Q: What does r²SCAN+rVV10 give for the (10-10) face of CdAl5 (P6/mmm) (remark: perhaps lowered by a distortion)?
A: The γ_surf is 0.61 J/m^2.

Q: What does r²SCAN+rVV10 give for the (1 0 -1) face of NaGeTe2 (P-1)?
A: The γ_surf is 0.36 J/m^2.

Task: estimate the DFT (r2SCAN) result for the (1 1 0) face of Sc4Ni3Ir (Im-3m) (NSP calculation).
Answer: γ_surf 1.52 J/m^2

Q: What does DFT (r2SCAN) give for the (0 1 0) face of Ta3Nb2B6 (Cmmm)?
A: The γ_surf is 3.66 J/m^2.

Q: What does DFT (r2SCAN) give for the (1 0 3) face of U2NiC3 (Pnma)?
A: The γ_surf is 1.87 J/m^2.

Q: What does DFT (r2SCAN) give for the (3 3 1) face of UNi4Pt (F-43m)?
A: The γ_surf is 2.29 J/m^2.

Q: What does r²SCAN+rVV10 give for the (10-14) surface of CrSe7F48 (R-3) (no spin)?
A: The γ_surf is 0.13 J/m^2.

Q: What does DFT (r2SCAN) give for the (10-13) face of Ca6MnN5 (P63/mcm) (remark: may be polar)?
A: The γ_surf is 1.03 J/m^2.

Q: What does DFT (r2SCAN) give for the (3 1 1) face of V2MoRe (Fm-3m)?
A: The γ_surf is 3.59 J/m^2.

Task: estimate the DFT (r2SCAN) result for the (111) surface of ThMgAu2 (Fm-3m).
Answer: γ_surf 1.08 J/m^2

Q: What does r²SCAN+rVV10 give for the (10-10) face of Sc3SbN2 (P63/mmc)?
A: The γ_surf is 1.43 J/m^2.

Task: estimate the DFT (r2SCAN) result for the (1 0 0) face of Si3As4 (P-43m).
Answer: γ_surf 0.64 J/m^2

Q: What does DFT (r2SCAN) give for the (11-28) surface of LaZnGe (P63/mmc)?
A: The γ_surf is 1.11 J/m^2.

Q: What does DFT (r2SCAN) give for the (0 1 0) face of SrMg12Zn23O36 (Cm)?
A: The γ_surf is 1.16 J/m^2.

Q: What does r²SCAN+rVV10 give for the (1 1 1) face of Zr2Al3 (Fdd2)?
A: The γ_surf is 2.12 J/m^2.

Task: estimate the r²SCAN+rVV10 result for the (01-1) surface of NbBrCl4 (P-1).
Answer: γ_surf 0.11 J/m^2